First-principles data

With HISS, we obtain for boron substituting for carbon with added hydrogen close to the interface of SiO2 with the (0001) and (000-1) faces of 4H-SiC (d = 3.8 Å into 4H-SiC, interface 1: SiO2/Si-face 4H-SiC(0001)) (remark: one site in one model; one charge is only metastable; the same calculation in HSE06 missed its lab check) a transition level above valence band of 4H-SiC (0/-1) of 3.93 eV.